## rhombohedral GeMgN2 in R3m, no. 160
PET-OMAD-S (machine-learned potential) results
softest optical mode frequency at q = 0 (negative if unstable): 134.7 cm-1

## L12 Pt3Ag in Pm-3m, +0.5% biaxial strain in the (110) plane
EAM (force field) results
softest optical mode frequency at q = 0 (negative if unstable): 100.2 cm-1

## tetragonal CNV2 in P4/mmm, no. 123, -2.4% isotropic strain within the (110) plane
PET-OMat-S (machine-learned potential) results
softest optical mode frequency at q = 0 (negative if unstable): -71.85 cm-1

## hexagonal GeSi in P6_3/mmc, no. 194, +1.2% uniaxial deformation along [11-20]
GFN1-xTB (tight binding) results
softest optical mode frequency at q = 0 (negative if unstable): 50.11 cm-1

## TiSiC2 in P3m1
PET-OMAD-S (machine-learned potential) results
softest optical mode frequency at q = 0 (negative if unstable): 50.26 cm-1

## orthorhombic W2MoReS8 (tungsten molybdenum rhenium sulfide) in Pmm2, no. 25
PBE+D3(BJ) results
softest optical mode frequency at q = 0 (negative if unstable): 30.78 cm-1

## rhombohedral GeSi3 in R3m, no. 160, +4.5% isotropic strain within the (0001) plane
DFT (PBE) results
softest optical mode frequency at q = 0 (negative if unstable): 93.70 cm-1

## tetragonal AuCuCo2As2 (gold copper cobalt arsenide) in P-4m2, no. 115
PET-OMat-S (machine-learned potential) results
softest optical mode frequency at q = 0 (negative if unstable): -60.04 cm-1

## trigonal Hf2S3Se in P3m1, no. 156
PBE+D3(BJ) results
softest optical mode frequency at q = 0 (negative if unstable): 24.67 cm-1

## trigonal CGeSn2 in P3m1, no. 156
PET-OMAD-S (machine-learned potential) results
softest optical mode frequency at q = 0 (negative if unstable): 57.52 cm-1

## cubic HgAgO (mercury silver oxide) in F-43m, no. 216
r2SCAN meta-GGA results
softest optical mode frequency at q = 0 (negative if unstable): 103.6 cm-1

## rhombohedral HfMg2O6Si in R3, no. 146
DFT (PBEsol) results
softest optical mode frequency at q = 0 (negative if unstable): 181.9 cm-1